Simulation summary

Within r2SCAN meta-GGA, La2Cu3Zn2 in Cmcm is found to have an enthalpy of formation of -0.24 eV atom⁻¹.
Within HSE06 hybrid DFT, Bi4B6O15 in C2/c is found to have a calculated min. direct gap of 4.66 eV and a calculated Eg (with SOC) of 4.02 eV.
WTeO6 in P21/c was studied in DD-RSH-CAM with spin-orbit coupling, where its calculated DD-RSH-CAM minimum direct gap minus fundamental gap equals 0.02 eV.
The (11-23) surface of Na2Ba2Mg15 in R-3m was studied in r2SCAN+rVV10, where its γ_surf equals 0.73 J m⁻².
Within r2SCAN meta-GGA, ZrSn2O6 in P-31m is found to have a mass per unit volume of 6.41 g/cm³, a decomposition energy (negative if stable) of 99 meV per atom and an E_coh of 5.64 eV atom⁻¹.
Within r2SCAN+rVV10, ordered InSb0.75As0.25 in P-43m is found to have a calculated VBM–CBM gap of 0.00 eV.
Within G0W0@r2SCAN (with r2SCAN's spin-orbit coupling added), CaZnSe2 in P-4m2 is found to have a calculated Eg^dir (G0W0+SOC) of 3.20 eV and a calculated direct QP gap minus fundamental QP gap (G_0W_0, SOC included) of 0.14 eV.
Within r2SCAN meta-GGA, BaAgZn in P-6m2 is found to have an enthalpy of formation of -0.25 eV atom⁻¹.
Within derived from HSE06, and from the study of self-trapping (r2SCAN, with the carrier's self-interaction removed), with any spin-orbit correction, NaLi2AsO4 in Pmn21 is found to have a calculated energy gap, corrected for any spin-orbit coupling, minus the depth of the self-trapped hole (STH) state measured from the VBM of 3.76 eV.
Within a search for surface states (r2SCAN), ZnSn(BO3)2 in R-3 (face: (1 0 4)) is found to have a calculated combined extension of occupied and unoccupied surface states into the gap of 1.12 eV, a calculated extent of occupied surface states into the band gap of 0.80 eV and a calculated in-gap extent of unoccupied surface states below the bulk CBM of 0.32 eV.
MgZrPt6 in P4/mmm was studied in r2SCAN meta-GGA, where its net spin moment equals 0.00 μ_B/atom.
Within r2SCAN+rVV10, CdInAlS4 (121) in I-4 is found to have a γ_surf of 0.71 J m⁻².
Ag12Zn12In11NbSe36 in Cm was studied in r2SCAN+rVV10, where its mean atomic volume equals 25.7 A^3/atom.
Within r2SCAN meta-GGA, Th3Ni4Si4 in Immm is found to have a calculated VBM–CBM gap of 0.00 eV.
full-Heusler Ni2TiSn (110) (no spin) was studied in r2SCAN meta-GGA, where its work function Φ equals 4.43 eV.
Cu5Ge2 in Cmcm was studied in r2SCAN meta-GGA, where its net spin moment equals 0.00 μ_B/atom.
AlTi2O5 in Cmcm was studied in HSE06 hybrid DFT, where its calculated min. direct gap equals 1.62 eV, its mass per unit volume equals 3.87 g/cm³ and its decomposition energy (negative if stable) equals 27 meV per atom.
ThGa2 (112) in I41/amd was studied in r2SCAN meta-GGA, where its γ_surf equals 1.22 J m⁻².
Within r2SCAN meta-GGA, NaCu4S4 in P-3m1 is found to have a modulus of elasticity in shear of 24 GPa and a modulus of elasticity of 63 GPa.
Within r2SCAN meta-GGA, Hf3GaC in Cmcm is found to have a mean atomic volume of 16.9 A^3/atom.
Within r2SCAN+rVV10, LuBiTe3 in R3m is found to have an enthalpy of formation of -0.89 eV atom⁻¹.
La24Ga7SbO48 in Cm was studied in r2SCANh, where its net spin moment equals 0.00 μ_B/atom.
Within r2SCAN meta-GGA, Ba3CuGa2 in C2/c is found to have an average vacancy-set energy of 0.98 eV.
PbO in P4/nmm was studied in HSE06 hybrid DFT, where its calculated VBM–CBM gap equals 2.23 eV. As measured, it has a band gap of 1.92 eV (α-PbO litharge, tetragonal).